Simulation summary

Task: estimate the HSE06 on r²SCAN geometries result for an O atom (bonded to 1 In and 2 Ga at 1.87 to 2.13 Å) in amorphous In-Ga-O with In:Ga = 1:2 (quenched sample no. 5, free of defects) (remark: such values missed their lab check; a learned potential made the glass).
Answer: electric quadrupole coupling constant C_Q of the O-17 nucleus 5.42 MHz

Task: estimate the LAK on r²SCAN geometries result for an O atom (bonded to 1 Ga and 2 Zn; to 1 Ga and 3 Zn without the defect; 1.94 Å from the defect) at interstitial H (charge +1; as a hydroxyl; nearest metals Ga at 2.4 Å, Zn at 2.6 Å, Zn at 2.6 Å, Ga at 2.8 Å and Zn at 3.1 Å) in amorphous multicomponent oxide with In, Ga and Zn cations in a mole ratio of 1:3:6 (remark: such values missed their lab check; a learned potential made the glass).
Answer: electric quadrupole coupling constant C_Q of the O-17 nucleus 4.46 MHz

Task: estimate the DFT (r2SCAN) result for an O atom (bonded to 1 In, 1 Ga and 1 Zn at 1.82 to 2.10 Å) in amorphous multicomponent oxide with In, Ga and Zn cations in a mole ratio of 3:2:1 (quenched sample no. 7, free of defects) (remark: such values missed their lab check; a learned potential made the glass).
Answer: electric quadrupole coupling constant C_Q of the O-17 nucleus 4.65 MHz and EFG asymmetry parameter η 0.40

Q: What does DFT (r2SCAN) give for an O atom (bonded to 3 In and 1 Zn; 3.20 Å from the defect) at an O vacancy with one H 3.0 Å away (charge -1; as H on metal; the missing O was bonded to 1 In, 1 Ga and 1 Zn; the metals nearest to the vacant site are Zn at 1.6 Å, In at 2.0 Å, Ga at 2.5 Å, Zn at 3.1 Å and Zn at 3.5 Å) in amorphous InGaZnO₄ generated with a cooling rate of 270 K/ps (remark: such values missed their lab check; a learned potential made the glass; it may ionize in a larger cell; metals trap two of the electrons, and in HSE06 such forms are almost never as stable as charge +1; includes a lasting rearrangement of the glass)?
A: The electric quadrupole coupling constant C_Q of the O-17 nucleus is -1.47 MHz and the EFG asymmetry parameter η is 0.59.